tetragonal TaW5Mo4 [P4/mmm], +3% biaxial strain in the (001) plane, other dimensions held by EAM (force field) => elastic strain energy 56.92 meV per atom, direction-averaged in-plane stress σip (positive for tension) 17.86 GPa
C15 YCo2, +0.8% biaxial strain in the (111) plane by MACE-MPA-0 (machine-learned potential) => elastic strain energy 0.909 meV per atom, direction-averaged in-plane stress σip (positive for tension) 1.174 GPa
U2NiZnSn2 [P-6m2], +1% biaxial strain in the (0001) plane by SevenNet-l3i5 (machine-learned potential) => elastic strain energy 2.480 meV per atom, direction-averaged in-plane stress σip (positive for tension) 1.957 GPa
trigonal SiBi4Te7 [P-3m1], -1.5% biaxial strain in the (0001) plane by rev-vdW-DF2 => elastic strain energy 3.103 meV per atom, direction-averaged in-plane stress σip (positive for tension) -1.017 GPa
rhombohedral CuNiAl12 [R-3], -0.5% uniaxial strain along [11-20] by EAM (force field) => elastic strain energy 0.127 meV per atom, uniaxial stress (tension positive) -0.519 GPa
orthorhombic Lu4CO3 [Cmmm], -4.5% biaxial strain in the (001) plane by MACE-MPA-0 (machine-learned potential) => elastic strain energy 60.74 meV per atom, direction-averaged in-plane stress σip (positive for tension) -17.84 GPa
tetragonal ZnGa3 [P4/mmm], +1% uniaxial strain along [110] by MACE-MPA-0 (machine-learned potential) (remark: doubtful: it relaxed to a cell whose proportions differ from the given one's by over 8%) => elastic strain energy 0.096 meV per atom, uniaxial stress (tension positive) 0.163 GPa
hexagonal UPt4B [P6/mmm], +1% biaxial strain in the (11-20) plane by PET-OMat-S (machine-learned potential) => elastic strain energy 3.108 meV per atom, direction-averaged in-plane stress σip (positive for tension) 3.006 GPa